HSE06 gives Bi substituting for Zn in Ti2ZnN (P63/mmc) (1 in 8) a substitutional energy of -0.3 eV.

HSE06 predicts that Sb substituting for W in MnWN2 (P63/mmc) (1 in 8) (remark: doubtful: the cells may be in different spin or electronic states, so their differences needn't come from the stated change) has a D(E) averaged from about 0.4 eV below to about 0.4 eV above E_F of 0.198 states/eV per atom, a spin polarization P close to the Fermi level of 36.21 %, a cell spin magnetic moment of 28.86 μ_B and a maximum spin magnetic moment on a single atom of 3.692 μ_B.

PBEsol+SOC gives AlB2-type B₂Zr a D(E) averaged from about 0.4 eV below to about 0.4 eV above E_F of 0.102 states/eV per atom.

PBEsol predicts that GaHf₂Sb₂Zr₄ (Amm2) has a B_0 of 125 GPa.

rev-vdW-DF2 predicts that a (101) film of YAuBi2 (about 8 Å thick ({112} on the underlying tetragonal axes)) has a D(E) averaged from about 0.2 eV below to about 0.2 eV above E_F of 0.501 states/eV per atom.

HSE06 predicts that the neutral nitrogen vacancy in BrC₂CsN₂Ni (I4/mmm) (28-atom supercell, referenced to the pure elements) has an E_f of 5.3 eV.

r2SCAN+rVV10 predicts that a sheet of S₄SbV (C2/m) (1-layer slab) (remark: doubtful: it includes the strain energy of another functional's geometry) has a ΔE_f of -0.6 eV/atom.

TASK gives MnCr2Se4 (P-1) a calculated largest gap near E_F of 0.414 eV and a calculated E_LUMO − E_HOMO of 0.414 eV.

PET-OMAD-S (machine-learned potential) predicts that Cu₄PdY₅ (P4/mmm) has a volume of 20 A^3/atom.

LDA gives Bi substituting for Sn (site 1 of 2) in Ba4Sn3O10 (I4/mmm) (1 in 6) (remark: doubtful) a cell spin magnetic moment of 0.375 μ_B and a maximum spin magnetic moment on a single atom of 0.070 μ_B.

PBEsol gives the (110) surface of KCuH2 (C2/m) (16.6 Å film) an ionisation energy of 3.1 eV.

r2SCAN predicts that AlAu₈ (I4/mmm) has a B_0 of 153 GPa.

HSE06 gives a (10-10) slab of LaMgPd (P-62m) (19.8-Å-thick slab) a calculated energy band gap of 0.0 eV.

r2SCAN predicts that the (100) surface of TlFeS2 (C2/m) (15.1 Å film) (remark: not the ground state; doubtful) has a surface energy per unit area of 0.2 J/m2.

PBEsol predicts that a (100) slab of Ge₂Ni₂Sm (I4/mmm) (4.1-Å-thick slab) (remark: doubtful: the result may have an error that comes from the set-up or the analysis) has a maximum spin magnetic moment on a single atom of 5.561 μ_B.

HSE06 gives AgGaS₅Zn₃ (P1) a calculated largest gap near E_F of 2.863 eV and a calculated E_LUMO − E_HOMO of 2.863 eV.